| Crystal | System | Theory | Remark | Result |
|---|---|---|---|---|
| Cl2 adsorbed on amorphous InGaZnO4 with 6.9 OH per nm² | coverage 0.86 per nm², intact | r2SCAN+rVV10 | not checked against measurements; one small patch, and a learned potential made the glass; the surface is metastable, as it has a lower form | adsorbate binding energy E$_{b}$ (more negative = stronger binding) -0.64 eV |
| α-cristobalite SiO$_{2}$ (101) with silanol number α$_{OH}$ = 4.9 nm⁻² (single silanols) | C atom (in a molecule with no bond to the surface; bonded to 2 H and 2 C; one of 2 alike) of intact adsorbed BuOH, adsorbed at an areal density of 0.61/nm² | r2SCAN ΔSCF on r2SCAN+rVV10 geometries | not checked against measurements | core-level C 1s binding-energy shift (relative to C bonded to 2 H and 2 C in gaseous BuOH, 1.52 and 1.52 Å from its heavy neighbours) -0.13 eV; initial-state part of the C 1s shift (relative to C bonded to 2 H and 2 C in gaseous BuOH, 1.52 and 1.52 Å from its heavy neighbours) 0.59 eV; final-state (screening) part of the C 1s shift (relative to C bonded to 2 H and 2 C in gaseous BuOH, 1.52 and 1.52 Å from its heavy neighbours) -0.72 eV |